Computed values

When Cu on Zn's site next to Na on Zn's site in wurtzite ZnO (P63mc) (charge 0, spin 1, about Cs symmetry, nucleus: Zn with 4 O at 1.95 to 2.03 Å, 3.22 Å from the atom with the most spin, mean of 2 alike) is calculated with r2SCAN on HSE06 geometries, the quadrupole coupling eQVzz/h of ⁶⁷Zn is 11.8 MHz and the net spin on the atom (in its Voronoi cell) is 0.007 electrons.
We ran PBEsol on HSE06 geometries on Y on Al's site next to Zn on Al's site in wurtzite AlN (P63mc) (charge 0, spin 1/2, about Cs symmetry, nucleus: Zn with 4 N at 1.97 to 2.07 Å, part of the defect, 2.07 Å from the atom with the most spin) and found that its quadrupole coupling eQVzz/h of ⁶⁷Zn is 25.0 MHz and its net spin on the atom (in its Voronoi cell) is 0.053 electrons.
We ran PBEsol on HSE06 geometries on Rh on Ga's site in InGaZnO4 (P2/m) (Ga and Zn ordered in rows, charge -1, spin 1/2, about Cs symmetry, nucleus: Zn with 4 O at 1.95 to 1.99 Å, 3.14 Å from the atom with the most spin, mean of 2 alike) (remark: the sign means little, as η is near 1) and found that its quadrupole coupling eQVzz/h of ⁶⁷Zn is 7.39 MHz.
We ran r2SCAN on HSE06 geometries on Zn on Ti's site in rutile TiO2 (P42/mnm) (charge -1, spin 1/2, about Cs symmetry, nucleus: Zn with 6 O at 2.05 to 2.11 Å, part of the defect, 2.11 Å from the atom with the most spin) (remark: this charge is never the stable one) and found that its quadrupole coupling eQVzz/h of ⁶⁷Zn is 5.23 MHz and its net spin on the atom (in its Voronoi cell) is 0.001 electrons.
When the zinc–nickel complex (Zn_Si–Ni_i) in diamond cubic elemental silicon (Fd-3m, no. 227) (charge -1, spin 1/2, about Cs symmetry, nucleus: Zn with 4 Si at 2.31 to 2.52 Å and 1 Ni at 2.38 Å, part of the defect, 2.38 Å from the atom with the most spin) is calculated with DD-PBE0 on HSE06 geometries, the quadrupole coupling eQVzz/h of ⁶⁷Zn is 33.7 MHz and the net spin on the atom (in its Voronoi cell) is 0.093 electrons.
When the germanium–zinc complex (GeIn–ZnIn) in c-diindium trioxide (charge +1, spin 1/2, on the In site with 6 O at a mean 2.18 Å and the In site with 6 O at a mean 2.19 Å, about C1 symmetry, nucleus: Zn with 5 O at 2.04 to 2.19 Å, part of the defect, 2.19 Å from the atom with the most spin) is calculated with PBEsol on HSE06 geometries (remark: a lower, rearranged state exists), the quadrupole coupling eQVzz/h of ⁶⁷Zn is -10.3 MHz and the net spin on the atom (in its Voronoi cell) is 0.046 electrons.
We ran r2SCAN on HSE06 geometries on the zinc–hydrogen complex (Zn_Sn–H_i) in rutile tin(IV) oxide (charge 0, spin 1/2, about C1 symmetry, nucleus: Zn with 4 O at 1.95 to 2.18 Å, part of the defect, 2.35 Å from the atom with the most spin) and found that its quadrupole coupling eQVzz/h of ⁶⁷Zn is 23.1 MHz and its net spin on the atom (in its Voronoi cell) is -0.003 electrons.